Computed values

Q: What does DFT (r2SCAN) give for triclinic WTi7Lu15LiO40 [P1, #1]?
A: The K0 is 133 GPa.

Q: What does r2SCAN+rVV10 give for Hg5Cd11P32 [P1]?
A: The K0 is 66 GPa.

Q: What does DFT (r2SCAN) give for MoCoAl [F-43m]?
A: The K0 is 193 GPa.

Task: estimate the r2SCAN+rVV10 result for hexagonal PdBaSi [P-6m2, #187].
Answer: K0 66 GPa

Q: What does DFT (r2SCAN) give for WNiPd [Pmmn]?
A: The K0 is 266 GPa.

Task: estimate the r2SCAN+rVV10 result for tetragonal Zr8Si7Te9 [P-4m2, #115].
Answer: K0 52 GPa

Task: estimate the r2SCAN+U result for triclinic Ba4Mn3TiP8O28 [P1, #1].
Answer: K0 63 GPa

Q: What does r2SCAN+rVV10 give for MgSi4C4O [R3m]?
A: The K0 is 207 GPa.

Task: estimate the DFT (r2SCAN) result for rhombohedral Ni3Ge2 [R-3m, #166].
Answer: K0 163 GPa

Task: estimate the DFT (r2SCAN) result for tetragonal Sc3GeTe [P4/nmm, #129].
Answer: K0 72 GPa

Q: What does DFT (r2SCAN) give for orthorhombic Zr5CeN8 [Pmn21, #31]?
A: The K0 is 197 GPa.

Task: estimate the r2SCAN+U result for orthorhombic SrV2O10As2 [P212121, #19].
Answer: K0 87 GPa

Task: estimate the DFT (r2SCAN) result for orthorhombic Hf8Ge4Si6SbTe [Amm2, #38].
Answer: K0 125 GPa

Q: What does DFT (r2SCAN) give for trigonal Cr9MgTe10 [P-3m1, #164]?
A: The K0 is 63 GPa.

Task: estimate the DFT (r2SCAN) result for orthorhombic CuNi5Nb2 [Pmm2, #25].
Answer: K0 222 GPa

Task: estimate the DFT (r2SCAN) result for tetragonal PdIr5RhMn5Cr [I4mm, #107].
Answer: K0 207 GPa